Simulation summary

AlBN<sub>2</sub> in P3m1 (-2.4% (0001) biaxial strain) was studied in GW (G0W0@PBE), where its calculated smallest valence-to-conduction band gap at the same k-point equals 6.469 eV.
Within PBE0@PBE, a sheet of WMoTe4 (+2% biaxial strain in its plane) is found to have a calculated E<sub>gap</sub> of 2.16 eV.
Within Stillinger-Weber (force field), monoclinic Cd4SSeTe2 in Pm, No. 6 (-0.5% [010] uniaxial strain) is found to have a ΔE vs. the undeformed cell of 0.157 meV per atom and a uniaxial stress (+ tensile, − compressive) of -0.320 GPa.
MnFeCo<sub>6</sub> in P4/mmm (-0.8% (110) biaxial strain) was studied in MEAM (force field), where its ΔE vs. the undeformed cell equals 1.542 meV per atom and its ⟨σ<sub>∥</sub>⟩ (tension positive) equals -2.760 GPa.